Calculated properties

crystal	space group	case	functional	remark	result
CaYPd4Al2	P-6m2	-	mBEEF	-	DOS within ~0.2 eV of E_F 0.507 states/eV per atom
Au₂BaMgZn	-	thin (100)-oriented layer, approximately 9 Å thick, with Ag on the outermost Au sites	DFT (PBEsol)	-	DOS within ~0.2 eV of E_F 0.537 states/eV per atom
Ba₈Pd₂Pt₃	C2/m, #12	(110) surface plane, t_film = 22.9 Å	DFT (PBEsol)	-	DOS within ~0.2 eV of E_F 0.503 states/eV per atom
Ga₂LaPd₂Sc	P3̄m1, #164	(101̄0) surface plane, t_film = 15.4 Å	mBEEF	-	DOS within ~0.2 eV of E_F 0.754 states/eV per atom
TiNb	Pm-3m	-	MS0	-	DOS within ~0.2 eV of E_F 1.992 states/eV per atom; avg. Fermi velocity v_F 3.877 10⁵ m/s
SnTa₈	I4/mmm, #139	(110) surface plane, t_film = 20.8 Å	DFT (r2SCAN)	-	DOS within ~0.2 eV of E_F 0.986 states/eV per atom
BaIn₃Sr₂	-	thin (101)-oriented layer, ≈8-Å-thick layer, film plane {310} in the underlying cubic frame, outermost In exchanged for Ga	hybrid DFT (HSE06)	-	DOS within ~0.2 eV of E_F 0.516 states/eV per atom
C₃Nb₂Y₂	C2/m, #12	-	v2-sregTM	-	DOS within ~0.2 eV of E_F 0.484 states/eV per atom
Ru2Co3	C2/m	-	r2SCAN+rVV10	-	DOS within ~0.2 eV of E_F 0.940 states/eV per atom; spin polarization near E_F -2.37 %; largest local magnetic moment (spin contribution) 2.001 Bohr magnetons
La₃RhSe₂	I4/mmm, #139	(100) surface plane, t_film = 8.5 Å	DFT (PBEsol)	doubtful	DOS within ~0.2 eV of E_F 0.860 states/eV per atom
Ta8Rh	I4/mmm	(110) surface, 13.6 Å film	DFT-LDA	-	DOS within ~0.2 eV of E_F 0.936 states/eV per atom
Al₅Pt₄Rh	P4/m, #83	(101) surface plane, t_film = 5.6 Å	DFT (PBEsol)	-	DOS within ~0.2 eV of E_F 0.403 states/eV per atom
Sb₂Sr₂Te	-	thin (101)-oriented layer, approximately 12 Å thick, indexed in the ordered unit cell, with Nb on the outermost Sb sites	vdW-DF3-opt1	-	DOS within ~0.2 eV of E_F 1.221 states/eV per atom
BaMg₂Sn₂	P4/nmm, #129	(100) surface plane, t_film = 9.7 Å	BEEF-vdW	-	DOS within ~0.2 eV of E_F 0.320 states/eV per atom
BiMg₅	P6̄2m, #189	(101̄0) surface plane, t_film = 19.2 Å	DFT (r2SCAN)	-	DOS within ~0.2 eV of E_F 0.463 states/eV per atom
Al₂Cu₂Ni	-	thin (0001)-oriented layer, approximately 10 Å thick, indexed in the ordered unit cell, with In on the outermost Al sites	HSE12s	-	DOS within ~0.2 eV of E_F 0.363 states/eV per atom